Computed values

According to r2SCAN, the rhombohedral Ti<sub>2</sub>TaMo<sub>2</sub>(0001) surface (R-3m, #166) (9.2 Å thick) has a near-Fermi-level density of states (DOS, window half-width ≈ 0.2 eV) of 1.256 states/eV per atom.

At the HSE12s level, the tetragonal TaNb<sub>2</sub>Mo<sub>5</sub>(100) surface (I4/mmm, #139) (11.2 Å thick) shows a near-Fermi-level density of states (DOS, window half-width ≈ 0.2 eV) of 0.634 states/eV per atom.

At the mBEEF level, the Ag(311) surface (12.2 Å thick) shows a near-Fermi-level density of states (DOS, window half-width ≈ 0.2 eV) of 0.247 states/eV per atom.

At the LDA level, the cubic Y<sub>2</sub>C(001) surface (Fd-3m, #227) (5.1 Å thick) shows a near-Fermi-level density of states (DOS, window half-width ≈ 0.2 eV) of 0.894 states/eV per atom.

According to PBEsol, the tetragonal Y<sub>8</sub>Ti(100) surface (I4/mmm, #139) (10.4 Å thick) has a near-Fermi-level density of states (DOS, window half-width ≈ 0.2 eV) of 1.749 states/eV per atom.

According to HSE06, a (110)-cut slab of TaNbVW (approx. thickness 11 Å, Ti instead of the outermost Nb) has a near-Fermi-level density of states (DOS, window half-width ≈ 0.2 eV) of 1.007 states/eV per atom.

At the LDA level, the hexagonal SrPdP(11-20) surface (P-6m2, #187) (10.2 Å thick) shows a near-Fermi-level density of states (DOS, window half-width ≈ 0.2 eV) of 0.580 states/eV per atom.

At the r²SCAN+D3(BJ) level, a 2D sheet of monoclinic WReS<sub>4</sub> (Cm, #8) (1-layer slab) shows a near-Fermi-level density of states (DOS, window half-width ≈ 0.2 eV) of 0.515 states/eV per atom.

According to r2SCAN, the (010) surface of Ir5Pt (Cmmm) (17.3 Å film) has a near-Fermi-level density of states (DOS, window half-width ≈ 0.2 eV) of 1.105 states/eV per atom.

According to HSE12, the cubic Y<sub>3</sub>Fe<sub>4</sub>Ga<sub>4</sub>(001) surface (I-43m, #217) (10.9 Å thick) has a near-Fermi-level density of states (DOS, window half-width ≈ 0.2 eV) of 0.353 states/eV per atom, a DOS spin polarization near E<sub>F</sub> of 45.48 % and a maximum local spin moment of 3.026 μ_B.

At the PBEsol level, the tetragonal Ti<sub>5</sub>Rh<sub>4</sub>Pt(101) surface (P4/mmm, #123) (8.6 Å thick) shows a near-Fermi-level density of states (DOS, window half-width ≈ 0.2 eV) of 1.081 states/eV per atom.

At the r²SCAN+rVV10+SOC level, the (100) surface of Hf2Al (I4/mcm) (6.8 Å film) shows a near-Fermi-level density of states (DOS, window half-width ≈ 0.2 eV) of 0.744 states/eV per atom.

According to BEEF-vdW, the (110) surface of Ta2WMo (P4/mmm) (4.5 Å film) has a near-Fermi-level density of states (DOS, window half-width ≈ 0.2 eV) of 1.299 states/eV per atom.

According to LDA, the cubic AgInBi(110) surface (F-43m, #216) (7.2 Å thick) (remark: doubtful) has a near-Fermi-level density of states (DOS, window half-width ≈ 0.2 eV) of 0.533 states/eV per atom.

According to LDA, ZrCoC (P-62m) has a near-Fermi-level density of states (DOS, window half-width ≈ 0.2 eV) of 0.766 states/eV per atom, a DOS spin polarization near E<sub>F</sub> of 4.26 % and a maximum local spin moment of 0.455 μ_B.

At the PBEsol level, the (110) surface of V4Mo5 (I4/mmm) (6.5 Å film) shows a near-Fermi-level density of states (DOS, window half-width ≈ 0.2 eV) of 1.173 states/eV per atom.